Simulation summary

At the DFT-LDA level, orthorhombic-I zirconium dioxide shows a relative energy (fluorite-type polymorph taken as zero) of -21.88 meV/atom. At the DFT (PBE) level, tetragonal hafnia shows a relative energy (fluorite-type polymorph taken as zero) of -38.88 meV/atom.